Computed values

Task: estimate the r2SCAN result for Pd2Cu2Ag3 (Cm).
Answer: minimum first-shell distance around Cu 2.685 angstrom and longest Cu–neighbour distance in the first coordination sphere 2.924 angstrom

Q: What does r2SCAN give for Sc2CuAgO4 (No. 12)?
A: The minimum first-shell distance around Cu is 1.862 angstrom and the longest Cu–neighbour distance in the first coordination sphere is 1.863 angstrom.

Task: estimate the r2SCAN result for CuWS4 (No. 13).
Answer: minimum first-shell distance around Cu 2.335 angstrom and longest Cu–neighbour distance in the first coordination sphere 2.621 angstrom

Q: What does r2SCAN give for CoCu2Al4 (C2/m)?
A: The minimum first-shell distance around Cu is 2.560 angstrom and the longest Cu–neighbour distance in the first coordination sphere is 2.775 angstrom.

Q: What does PBEsol give for Ag2CuS2 (No. 14)?
A: The minimum first-shell distance around Cu is 2.288 angstrom and the longest Cu–neighbour distance in the first coordination sphere is 2.345 angstrom.

Task: estimate the HSE06 result for MgCu2SiSSe3 (No. 8).
Answer: minimum first-shell distance around Cu 2.306 angstrom and longest Cu–neighbour distance in the first coordination sphere 2.449 angstrom

Q: What does r2SCAN give for La2Cu2Au3 (No. 12)?
A: The minimum first-shell distance around Cu is 2.720 angstrom and the longest Cu–neighbour distance in the first coordination sphere is 3.484 angstrom.

Q: What does PBEsol give for Ru3CoCu6Al2 (No. 8)?
A: The minimum first-shell distance around Cu is 2.436 angstrom and the longest Cu–neighbour distance in the first coordination sphere is 3.144 angstrom.

Task: estimate the r2SCAN result for AuPd2CuSn2 (No. 156) (-0.5% [1-100] uniaxial strain) (remark: doubtful: the cells may differ in a second way, such as a distortion that only some of them made, so their differences needn't come from the stated change).
Answer: minimum first-shell distance around Cu 2.673 angstrom

Task: estimate the r2SCAN result for Cu3AgZn2Si2Te8 (C2).
Answer: minimum first-shell distance around Cu 2.543 angstrom and longest Cu–neighbour distance in the first coordination sphere 2.577 angstrom